Computed values

With LC-ωPBE-D3(BJ)/SMD//B3LYP-D4 with no outer waters, we obtain for the 1:1 reaction of aqueous [Ge(HPO₄)(OH)₄]²⁻ with dissolved H₃PO₄ yielding [Ge(HPO₄)(H₂PO₄)(OH)₃(H₂O)]²⁻ (ligand, in any protonation state: phosphate) (remark: not checked against measurements, and ωB97M-V/SMD's mean absolute error on binding constants is 9.3 log units) a logarithm of the equilibrium constant (log_10 K) at 25 °C of 7.1.
Calculations on the first intermediate (IM1) of the aqueous Si(GeH₃)(OH)F-GeH₃ + HF reaction (Si–Ge cleavage, SiGe cluster model) (3 further explicit waters, etchant at 1 mol/L, associative path; at this point: adduct) with B3LYP-D4/C-PCM yield a r(Si–Ge_leaving) of 2.401 Å.
With HSE06 ΔSCF on r2SCAN+rVV10 geometries, we obtain for an O atom (in HO3; bonded to 2 O) of reacted O3 (turned into HO3 (with H from the slab, on Ge)) on Ge(100)-(2×1):H with H–Ge–Ge–H dimers (adsorbate coverage of 0.78 per nm²) (remark: not checked against measurements; other products may be lower; less sure, as electrons probably drifted into a level that the hole pulls down) a ΔBE(O 1s) relative to the O atom bonded to 2 O atoms in O₃(g) of -8.71 eV.
With dielectric-dependent r2SCAN hybrid on r2SCAN geometries, we obtain for B_Ga substitutional defect in the Ga core of a pure-edge Lomer dislocation in gallium arsenide GaAs (F-43m) (Burgers vector 1/2⟨110⟩, line along ⟨110⟩, glide plane (001), core structure: 5/7 ring, one defect per 16.0 Å of line) (remark: the same calculation in r2SCAN missed its lab check in Si; the crystal between the cell's cores is strongly sheared) a binding energy to the dislocation in charge state 0 (positive = attractive) of 1.12 eV.
Calculations on the cleavage of adsorbed SiCl₄ to adsorbed SiCl₃ plus adsorbed Cl on Ru/Si-terminated CsCl-type RuSi(110) precovered to 3.1 PF₃ per nm² (simulation cell of 0.97 nm² in the surface plane) with RPBE//rev-vdW-DF2 (remark: DFT didn't follow the whole path) yield a TS energy vs. gas-phase reactant of 2.38 eV.
With HSE06, we obtain for a nearest-neighbor Hf_Ge–Hᵢ pair in α-quartz GeO₂ (lowest-energy configuration for each charge state) (remark: not checked against measurements) an Ω_rel for q = +1 with EF at the valence-band maximum of 13.3 Å3, a relaxation volume ΔV_rel of the +1 charge state, Fermi energy at the conduction band edge of 22.2 Å3, a dE_f/dε_∥ ((001) biaxial strain, tension positive, charge state +1, EF = E_VBM) of -42 meV/%, a strain derivative of the defect formation energy for uniaxial stress along [100] (tensile strain positive), charge state +1, EF at the VBM, minimum over defect orientations of -42 meV/% and a maximum strain derivative of the defect formation energy over orientations, uniaxial tension along [100], charge state +1, Fermi level at the VBM of 11 meV/%.
With transition-state theory on rev-vdW-DF2//r2SCAN+rVV10, we obtain for the ligand transfer O* + WOF4 → O-WOF3* + F*, which hands F to a top Si atom (originally bonded to 4 O) on amorphous SiO₂ (1.4 free OH per nm²) (lateral cell area of 1.45 nm²) (remark: not checked against measurements; a higher saddle may lie on the way; one patch of a glass that a learned potential made; the site is in a strained three-membered ring; the surface is metastable, as it has a lower form) a log10 of the rate of passing over the activation barrier in s⁻¹ per available site, gas reactant at 1 Torr, 150 °C of -0.7, a log10 of the rate of passing over the activation barrier in s⁻¹ per available site, gas reactant at 1 Torr, 250 °C of -0.5, a log10 of the rate of passing over the activation barrier in s⁻¹ per available site, gas reactant at 1 Torr, 350 °C of -0.3, a common logarithm of the elementary-step rate constant in s⁻¹ at 150 °C, referenced to the adsorbed state of 3.6, a common logarithm of the elementary-step rate constant in s⁻¹ at 250 °C, referenced to the adsorbed state of 5.4 and a common logarithm of the elementary-step rate constant in s⁻¹ at 350 °C, referenced to the adsorbed state of 6.7.
With HISS, we obtain for V_O near the interfaces of SiO₂ on the two polar faces of 4H-SiC (1.7 Å deep in a-SiO₂ on C-face 4H-SiC (000-1), interface 2, 2 Si neighbours) (remark: one site in one model; involves a charge that breaks a bond of the interface's own; the same calculation in HSE06 missed its lab check) a U_eff = E(q+1) + E(q−1) − 2E(q) at q = 0 of 1.49 eV and a U_eff = E(q+1) + E(q−1) − 2E(q) at q = -1 of 1.21 eV.
With r2SCAN on HSE06 geometries, we obtain for a nearest-neighbor Mg_Si–S_C pair in 4H-SiC (P6₃mc) (4H polytype, charge +1, spin 1/2, on the quasi-cubic site of C and the quasi-cubic site of Si, about C1 symmetry, nucleus: S with 3 Si at 2.16 to 2.17 Å and 1 Mg at 2.36 Å, part of the defect, 3.29 Å from the atom with the most spin) (remark: the isotropic part lacks core polarization) a ³³S Fermi contact hyperfine coupling of -2.68 MHz and a uniaxial hyperfine constant (A∥ − a)/2 of sulfur-33 of 0.50 MHz.
Calculations on substitutional Cl on the O site in amorphous In-Zn-O (In:Zn = 2:1) (average over sites) with HSE06 (relaxed in HSE06) (remark: a learned potential made the glass; not checked against measurements; the sites that gave a value needn't be typical; some of the neutral vacancies are shallow in r2SCAN, and may ionise in a larger cell) yield a Fermi level, counted upwards from the conduction band minimum, at which the ion takes two electrons and parts into a neutral O vacancy and a distant ion (charge +1) of 0.80 eV.
With HSE06 on r2SCAN geometries, we obtain for a Zn atom (bonded to 4 O at 1.94 to 2.05 Å) in amorphous In-Zn oxide (In:Zn = 5:1) (defect-free, quenched sample 6) (remark: such values missed their lab check; a learned potential made the glass) a ⁶⁷Zn C_Q of -21.6 MHz.
With PBEsol, we obtain for the band of the scissor of SiH2 bonded to two Ge (one mode per cell) at the reacting site before the step SiH2* → Si* + H2(g) (bridging the two atoms of one dimer (Ge and Ge)) on Si(001)-(2×1) with its outermost layer of Ge, otherwise H-terminated (lateral cell size 2.4 nm²) (remark: not checked against measurements) an out-of-plane IR intensity per cell of 54 km/mol.
With rev-vdW-DF2, we obtain for bulk diffusion of Ti in Ru (remark: the same calculation in r2SCAN missed its lab check) a migration energy of the Ti–vacancy pair on Ru sites of 2.22 eV.
With LDA on PBEsol geometries, we obtain for a-Ir₂₄Ta₃₆N₄₀ (structure obtained by quenching the liquid) (remark: its elements have begun to separate, so it may depend on the cell's size; a learned potential made the glass) a total DOS per atom at the Fermi energy of 0.36 states/(eV atom).
Calculations on an O atom (bonded to 4 In at 2.09 to 2.39 Å) in amorphous In-Ga-Zn-O (In:Ga:Zn = 10:1:1) (non-defective cell, melt-quench realization 7) with r2SCAN (remark: such values missed their lab check; a learned potential made the glass) yield a ¹⁷O quadrupole coupling C_Q (eQV_zz/h) of -1.84 MHz and an EFG asymmetry parameter η of 0.43.
With PBEsol ΔSCF on r2SCAN+rVV10 geometries, we obtain for an N atom (bonded to 2 C and Zr, and to Mg of the surface; N-C 1.46 Å, N-Zr 2.17 Å, N-surface Mg 2.29 Å; one of 2 alike) of intact adsorbed Zr(NMe2)4 on bare MgO (100) substrate (adsorbate coverage of 0.71 per nm²) (remark: its lab check passed, but had no case like this) a N 1s core ionization energy (relative to the vacuum level of the surface with no adsorbate, calibrated using one experimental peak) of 402.48 eV.
With HSE06, we obtain for defect complex V_O + 2 F near the heterointerface of an amorphous HfO₂ film on amorphous InGaZnO₄ (within non-crystalline HfO₂, 5.7 Å from interface no. 1) (remark: one site in one model; shallow levels aren't counted; includes a wider rearrangement of the stack) an energetically favored charge state with the Fermi level at the top of the valence band of amorphous InGaZnO₄ of 2 e and a stable charge state at the CBM of amorphous InGaZnO₄ of 0.00 e.
Calculations on the IrAl/Al₀.₆₇Sc₀.₃₃N/IrAl stack in short circuit ((0001)-oriented wurtzite film, Ir-terminated (001) electrodes) (8 cation planes thick, ordered alloy with zigzag chains of the rarer cation, CsCl-type IrAl strained to fit the film, abrupt single-domain model, polarized from bottom to top, with one N moved from the film's outermost layer into the electrode at the bottom interface, one per 83 Å², neutral cell, planes counted from the interface that the polarization points away from) with r2SCAN+rVV10 (remark: not checked against measurements; the electrode is strained by up to 5.7%) yield a defect-induced band shift in cation layer 7 with respect to the Fermi level of -0.09 eV and a defect-induced band shift in cation layer 8 with respect to the Fermi level of -0.08 eV.
Calculations on a nearest-neighbor Al_Hf–Ta_Hf pair in hafnium oxide HfO₂ (Pca2₁) (charge -1, spin 1/2, about C1 symmetry, nucleus: Al with 6 O at 1.89 to 2.10 Å, part of the defect, 3.73 Å from the atom with the most spin) with HSE06 (remark: the electron may be partly the host's own; the sign means little, as η is near 1) yield a ²⁷Al CQ of 2.24 MHz and an EFG asymmetry parameter η of 0.93.
With HISS + one-dimensional multiphonon theory with HSE06 coupling, we obtain for a nearest-neighbor Ca_Ga–V_Ga pair in monoclinic Ga₂O₃ (Ga sites: CN = 4 to O, d_avg = 1.84 Å, and CN = 6 to O, d_avg = 2.00 Å, M = 0 μB (q = -2), 1 μB (q = -3), metastable at q = -2) (remark: one charge is never the lowest (negative U); may be a broken-symmetry spin state; the pair isn't bound at some charges; an unsure charge correction; the carrier's state changes on the way, so the curve is extrapolated; from an extrapolated curve; such values missed their lab check badly, and real capture can be far faster) a direct non-radiative multiphonon capture cross-section for electrons at room temperature, defect initially in charge state -2 of 7.6e-23 cm².
With binary-encounter-Bethe (BEB) theory on G0W0 levels//ωB97X-D3(BJ), we obtain for gaseous NiMe2 (name: dimethylnickel) (remark: not checked against measurements; a ground state's spin is unsure) a total electron impact ionisation cross-section at 70 eV of 9.65 Å², a total electron impact ionisation cross-section at 100 eV of 9.79 Å², a total electron impact ionisation cross-section at 200 eV of 8.50 Å², a total electron impact ionisation cross-section at 500 eV of 5.50 Å² and a total electron impact ionisation cross-section at 1000 eV of 3.49 Å².
Calculations on the reaction PH2C(CH3)3(g) → PHC(CH3)3* + H* (dissociative adsorption; PHC(CH3)3 goes to the Ga atom and H to the P atom) at the two atoms of one dimer (bare Ga and bare P) on clean GaP (001) 2×4 mixed-dimer structure (periodic cell with a 2.36 nm² cross section) with r2SCAN+rVV10 yield a TS bond length of the new P-Ga bond of 2.38 Å, a TS bond length of the new H-P bond of 1.74 Å, a TS bond length of the scissile P-H bond of 1.71 Å and a transition-state ν_imag (lower bound) of 876 cm-1.
With a collision-limit estimate on ωB97M-V//PBE0-D3(BJ), we obtain for the gas-phase reaction [AlMe2Et]2 → 2 AlMe2Et (remark: not checked against measurements; at the collision or kT/h limit) an upper limit of log10 k∞ (k∞ in s⁻¹) at 300 °C of 13.1.
Calculations on a single In adatom at an A step (with a square microfacet) of Au(111) with RPBE (remark: the same calculation in r2SCAN+rVV10 missed its lab check on barriers) yield an activation energy for adatom hopping on the upper terrace of 0.046 eV, a hopping activation energy along the base of the step of 0.188 eV, a step-descent barrier by hopping, from the upper step edge of 0.057 eV, an Ehrlich–Schwöbel barrier via hopping (saddle-point energy at the step minus that on the terrace) of -0.006 eV, an Ea for step descent by exchange (initial state at the upper step edge) of 0.100 eV and an excess energy of the exchange-descent transition state over the terrace-diffusion transition state of 0.036 eV.